Al₂MgGe₂ (No. 164) by DFT (r2SCAN) => colour CIELAB (L*) 77, colour CIELAB (a*) -2, colour CIELAB (b*) -7, colour CIELAB (C*) 7
Mg2AlSi2 (P-1) by DFT (r2SCAN) => colour CIELAB (L*) 79, colour CIELAB (a*) 0.00, colour CIELAB (b*) -5, colour CIELAB (C*) 5
CoHf₂ (No. 12) by DFT (r2SCAN) => colour CIELAB (L*) 80, colour CIELAB (a*) -1, colour CIELAB (b*) 4, colour CIELAB (C*) 4
Mg3Ag3Zn2 (Immm) by DFT (r2SCAN) => colour CIELAB (L*) 90, colour CIELAB (a*) -2, colour CIELAB (b*) 0.00, colour CIELAB (C*) 2